When the reaction O-Co(C5H5)* + H2 → O-CoH* + CpH (co-reactant's ligand exchange; following O-H* + CoCp2 → O-Co(C5H5)* + CpH; the grafted Co is bonded to one O and one OH of the surface) on low-cristobalite SiO2(101) with 4.9 single silanol groups per square nanometre (1.63 nm² cell) is calculated with r²SCAN+rVV10 (remark: the reference surface isn't in its lowest form), the d(Co-H) of the new bond, product is 1.58 Å.